Calculated properties

monoclinic HfO2 (space group P21/c), C on O's site next to interstitial H
functional: DFT (r2SCAN)
E_b (positive means attraction) for C_O[+2] + Hᵢ[+1] ⇌ (C_O–Hᵢ)[+3]: 0.93 eV
E_b (positive means attraction) for C_O[0] + Hᵢ[+1] ⇌ (C_O–Hᵢ)[+1]: 1.79 eV
E_b (positive means attraction) for C_O[−2] + Hᵢ[+1] ⇌ (C_O–Hᵢ)[−1]: 1.90 eV
E_b (positive means attraction) for C_O[−2] + Hᵢ[−1] ⇌ (C_O–Hᵢ)[−3]: -0.18 eV

monoclinic zirconia, complex formed by Mg replacing Zr and Nb replacing Zr (MgZr–NbZr)
functional: hybrid DFT (HSE06)
remark: the host may rearrange around Mg_Zr–Nb_Zr(+1)
E_b (positive means attraction) for Mg_Zr[0] + Nb_Zr[+1] ⇌ (Mg_Zr–Nb_Zr)[+1]: 0.13 eV